{"formula": "CH2OH adsorbate on the mixed molybdenum/nitrogen termination of beta-Mo2N(001)", "xc": "rev-vdW-DF2", "remark": "the program warned about an electronic state", "d(C_ads–Mo_surf), shortest [angstrom]": 2.22, "d(O_ads–Mo_surf), shortest [angstrom]": 2.22, "carbon–hydrogen bond length in the adsorbate [angstrom]": 1.10, "carbon–oxygen bond length in the adsorbate [angstrom]": 1.50, "oxygen–hydrogen bond length in the adsorbate [angstrom]": 0.97}
{"formula": "tetragonal (P4mm) BaTiO3(001) sandwiched between RuO2-terminated SrRuO3(001) electrodes under short-circuit conditions", "case": "17 cation planes thick, ending in BaO, cubic perovskite SrRuO3 strained to fit the film, abrupt single-domain model, with Sr in place of all the outermost cations at its top interface, polarized toward the top interface, planes counted from the interface that the polarization points away from", "xc": "r²SCAN+rVV10", "remark": "not checked against measurements", "mean Bader charge per cation in cation plane 13 [e]": 1.56, "mean Bader charge per cation in cation plane 14 [e]": 2.30, "mean Bader charge per cation in cation plane 15 [e]": 1.56, "mean Bader charge per cation in cation plane 16 [e]": 2.29, "mean Bader charge per cation in cation plane 17 [e]": 1.63}
{"formula": "SiH2(NEt2)2 adsorbed on Ru(0001), with a full layer of H in fcc hollows", "case": "coverage 0.63 per nm², intact", "xc": "vdW-DF2", "remark": "not checked against measurements; at best metastable, as a reacted form is lower in r2SCAN+rVV10", "energy of adsorption, negative when adsorption is favorable [eV]": 0.46}
{"formula": "amorphous In-Ga-Zn oxide (In:Ga:Zn = 1:1:4)", "case": "In atom (bonded to 5 O and 1 H; to 5 O without the defect; 2.05 Å from the defect) at interstitial H (charge -1; as H on metal; nearest metals In at 1.8 Å, In at 2.0 Å, Zn at 3.0 Å, Zn at 3.0 Å and Zn at 3.2 Å)", "xc": "LAK on r²SCAN geometries", "remark": "such values missed their lab check, which had only other elements; a learned potential made the glass; usually not the lowest form at this charge; includes a lasting rearrangement of the glass", "¹¹⁵In quadrupolar coupling constant C_Q [MHz]": -244}
{"formula": "adsorbed AlCl3 on the hydroxylated (001) surface of monoclinic ZrO2, with 7.5 bridging OH groups per nm²", "case": "coverage 0.93 per nm², intact", "xc": "r²SCAN+rVV10", "remark": "not checked against measurements; counts from the monomer, though the vapour can be largely dimers", "energy of adsorption, negative when adsorption is favorable [eV]": -2.84}
{"formula": "ZnO (zinc(II) oxide)", "case": "rhodium dopant on a zinc site (Rh_Zn), net spin 1 μB at charge +2 and 2 μB at charge +1", "xc": "HISS", "remark": "such values missed their lab check", "Franck–Condon shift dFC in charge state +2, from the geometry of charge state +1 [eV]": 1.07, "Huang–Rhys factor for lattice relaxation after the charge-state change +1 → +2, evaluated in charge state +2": 26, "effective vibrational energy ħΩ of the charge +2 state along the +2/+1 configuration coordinate [meV]": 37, "Franck–Condon shift dFC in charge state +1, from the geometry of charge state +2 [eV]": 1.20, "Huang–Rhys factor for lattice relaxation after the charge-state change +2 → +1, evaluated in charge state +1": 30, "effective vibrational energy ħΩ of the charge +1 state along the +2/+1 configuration coordinate [meV]": 37}
{"formula": "the gas-phase reaction ReBr3 → ReBr2 + Br", "xc": "PBE0-D3(BJ)", "BDE_298 [kJ/mol]": 262.9, "reaction entropy at a temperature of 298 K and a pressure of 1 bar [J/(mol K)]": 107}
{"formula": "gaseous W(OSiCl(OSiH3)2)Cl4", "xc": "ωB97M-V//ωB97X-D3(BJ)", "spin multiplicity M of the ground electronic state": 2}